| compound | case | functional | remark | quadrupole coupling C_Q of ¹⁷O [MHz] |
|---|---|---|---|---|
| amorphous In-Zn oxide (In:Zn = 1:2) | O atom (bonded to 2 In and 2 Zn; 3.74 Å from the defect) at an O vacancy holding two H (charge +2; as one H on metal and a hydroxyl; the missing O was bonded to 1 In and 3 Zn; nearest metals Zn at 1.9 Å, Zn at 2.0 Å, In at 2.2 Å, Zn at 2.2 Å and Zn at 2.8 Å) | LAK on r2SCAN geometries | such values missed their lab check; a learned potential made the glass | -1.90 |